Simulation summary

The band of the Hf-C stretch of CH bonded to two C and Hf (mixed with the skeletal bend at CH bonded to two C and Hf; 2 modes per cell) at the reacting site after the step O-H* + HfCp2Me2 → O-Hf(C5H5)2Me* + CH4 on SiO2(101) (α-cristobalite, 4.9 single silanols/nm²) (slab model with a cell area of 1.6 nm²) was studied in PBEsol (remark: the product may have lower forms), where its average bond length for the stretching mode equals 2.488 Å.